| compound | system | theory | remark | result |
|---|---|---|---|---|
| non-crystalline In–Ga–Zn oxide with [In]:[Ga]:[Zn] = 1:1:4 | O atom (bonded to 1 Ga and 3 Zn; 3.71 Å from the defect) at interstitial H (charge -1; as a hydroxyl; nearest metals Zn at 2.4 Å, Zn at 2.5 Å, Ga at 2.5 Å, Ga at 2.8 Å and In at 3.2 Å) | HSE06 on r2SCAN geometries | such values missed their lab check; a learned potential made the glass; it may ionize in a larger cell; metals trap two of the electrons, and in HSE06 such forms are almost never as stable as charge +1; includes a lasting rearrangement of the glass | oxygen-17 quadrupolar coupling C_Q -2.73 MHz |
| amorphous InGaZnO4 of low density (4.75 g/cm³) | O atom (bonded to 4 Zn; 3.52 Å from the defect) at an O vacancy holding two H (charge 0; as two H on metals; the missing O was bonded to 1 In and 3 Zn; nearest metals Zn at 1.9 Å, In at 2.0 Å, Zn at 2.1 Å, Zn at 2.9 Å and Zn at 3.1 Å) | DFT-r2SCAN | such values missed their lab check; a learned potential made the glass | oxygen-17 quadrupolar coupling C_Q -3.17 MHz; asymmetry parameter η of the electric field gradient tensor 0.34 |
| non-crystalline In–Ga–Zn oxide with [In]:[Ga]:[Zn] = 1:3:2 | O atom (bonded to 1 In, 1 Ga and 2 Zn at 1.88 to 2.28 Å), defect-free quenched configuration #5 | DFT-r2SCAN | such values missed their lab check; a learned potential made the glass | oxygen-17 quadrupolar coupling C_Q -1.63 MHz; asymmetry parameter η of the electric field gradient tensor 0.23 |
| a-Ga2O3 | O atom (bonded to 3 Ga; 3.72 Å from the defect) at interstitial H (charge -1; as H on metal; nearest metals Ga at 1.6 Å, Ga at 2.8 Å, Ga at 2.9 Å, Ga at 3.0 Å and Ga at 3.2 Å) | DFT-r2SCAN | such values missed their lab check; a learned potential made the glass; usually not the lowest form at this charge | oxygen-17 quadrupolar coupling C_Q 5.66 MHz; asymmetry parameter η of the electric field gradient tensor 0.21 |
| non-crystalline In–Ga–Zn oxide with [In]:[Ga]:[Zn] = 1:1:2 | O atom (bonded to 1 In and 2 Ga; 3.41 Å from the defect) at an O vacancy holding one H (charge -1; as H on metal; the missing O was bonded to 2 Ga and 1 Zn; nearest metals In at 1.8 Å, Zn at 2.1 Å, Ga at 2.7 Å, In at 3.0 Å and Ga at 3.1 Å) | DFT-r2SCAN | such values missed their lab check; a learned potential made the glass; it may ionize in a larger cell; metals trap two of the electrons, and in HSE06 such forms are almost never as stable as charge +1 | oxygen-17 quadrupolar coupling C_Q -3.38 MHz; asymmetry parameter η of the electric field gradient tensor 0.72 |
| amorphous In-Ga-Zn oxide (In:Ga:Zn = 5:1:3) | O atom (neighbours Zn at 2.00 Å (which has 4 O), In at 2.17 Å (6 O), In at 2.17 Å (5 O), In at 2.20 Å (5 O); 2.75 Å from the defect) at an O vacancy (charge +2; the missing O was bonded to 3 In and 1 Zn; nearest metals In at 2.3 Å, In at 2.3 Å, Zn at 2.6 Å, In at 2.6 Å and In at 3.7 Å) | DFT-r2SCAN | such values missed their lab check; a learned potential made the glass | oxygen-17 quadrupolar coupling C_Q -1.84 MHz; asymmetry parameter η of the electric field gradient tensor 0.48 |
| amorphous indium-gallium oxide (1:1 In:Ga) | O atom (bonded to 1 In and 2 Ga; 2.35 Å from the defect) at an O vacancy holding two H (charge 0; as two H on metals; the missing O was bonded to 1 In and 2 Ga; nearest metals Ga at 1.9 Å, Ga at 2.0 Å, In at 2.2 Å, In at 3.5 Å and Ga at 3.7 Å) | LAK on r2SCAN geometries | such values missed their lab check; a learned potential made the glass | oxygen-17 quadrupolar coupling C_Q 5.79 MHz |
| amorphous In-Ga-Zn oxide (In:Ga:Zn = 2:1:2) | O atom (bonded to 2 In, 1 Ga and 1 Zn; to 1 In, 1 Ga and 1 Zn without the defect; 3.25 Å from the defect) at interstitial H (charge +1; as a hydroxyl; nearest metals Ga at 2.3 Å, Ga at 2.3 Å, Zn at 2.7 Å, In at 2.8 Å and Zn at 3.0 Å) | DFT-r2SCAN | such values missed their lab check; a learned potential made the glass | oxygen-17 quadrupolar coupling C_Q 2.90 MHz; asymmetry parameter η of the electric field gradient tensor 0.44 |
| amorphous In-Ga-Zn oxide (In:Ga:Zn = 3:1:1) | O atom (bonded to 4 In at 2.14 to 2.20 Å), defect-free, quenched sample 1 | r2SCAN with semicore states | such values missed their lab check; a learned potential made the glass | oxygen-17 quadrupolar coupling C_Q -2.40 MHz |
| amorphous gallium-zinc oxide (5:1 Ga:Zn) | O atom (bonded to 3 Ga at 1.91 to 1.99 Å), defect-free quenched configuration #2 | HSE06 on r2SCAN geometries | such values missed their lab check; a learned potential made the glass | oxygen-17 quadrupolar coupling C_Q 5.13 MHz |
| amorphous In-Ga-Zn oxide (In:Ga:Zn = 10:1:1) | O atom (bonded to 3 In and 1 Ga at 1.86 to 2.32 Å), defect-free, quenched sample 1 | DFT-r2SCAN | such values missed their lab check; a learned potential made the glass | oxygen-17 quadrupolar coupling C_Q -2.57 MHz; asymmetry parameter η of the electric field gradient tensor 0.60 |
| amorphous indium-gallium oxide (3:1 In:Ga) | O atom (of a hydroxyl; neighbours In at 2.18 Å (which has 6 O), In at 2.23 Å (6 O), In at 2.30 Å (5 O); H at 0.994 Å; 0.99 Å from the defect) at interstitial H (charge -1; as a hydroxyl; nearest metals In at 2.7 Å, In at 2.7 Å, In at 2.7 Å, In at 2.8 Å and In at 2.9 Å) | LAK on r2SCAN geometries | such values missed their lab check; a learned potential made the glass; it may ionize in a larger cell; metals trap two of the electrons, and in HSE06 such forms are almost never as stable as charge +1 | oxygen-17 quadrupolar coupling C_Q -4.50 MHz; asymmetry parameter η of the electric field gradient tensor 0.28 |
| non-crystalline In–Ga–Zn oxide with [In]:[Ga]:[Zn] = 2:3:1 | O atom (bonded to 2 In and 2 Ga; 3.76 Å from the defect) at an O vacancy holding one H (charge +1; as H on metal; the missing O was bonded to 2 In and 1 Ga; nearest metals Ga at 1.7 Å, In at 2.1 Å, In at 3.3 Å, In at 3.5 Å and Ga at 3.6 Å) | HSE06 on r2SCAN geometries | such values missed their lab check; a learned potential made the glass; the sign means little, as η is near 1 | oxygen-17 quadrupolar coupling C_Q -2.46 MHz |
| non-crystalline In–Ga–Zn oxide with [In]:[Ga]:[Zn] = 4:1:1 | O atom (bonded to 4 In; 3.20 Å from the defect) at an O vacancy holding one H (charge -1; as H on metal; the missing O was bonded to 3 In and 1 Zn; nearest metals Zn at 1.6 Å, In at 2.1 Å, In at 2.2 Å, In at 3.6 Å and In at 3.7 Å) | HSE06 on r2SCAN geometries | such values missed their lab check; a learned potential made the glass; it may ionize in a larger cell; metals trap two of the electrons, and in HSE06 such forms are almost never as stable as charge +1; includes a lasting rearrangement of the glass | oxygen-17 quadrupolar coupling C_Q -2.89 MHz |
| non-crystalline In–Ga–Zn oxide with [In]:[Ga]:[Zn] = 1:4:1 | O atom (bonded to 3 Ga; 2.50 Å from the defect) at an O vacancy holding one H (charge -1; as H on metal; the missing O was bonded to 1 In and 2 Ga; nearest metals Ga at 1.7 Å, In at 1.8 Å, Ga at 2.3 Å, Ga at 3.2 Å and Ga at 3.3 Å) | LAK on r2SCAN geometries | such values missed their lab check; a learned potential made the glass; metals trap two of the electrons, and in HSE06 such forms are almost never as stable as charge +1 | oxygen-17 quadrupolar coupling C_Q 5.50 MHz |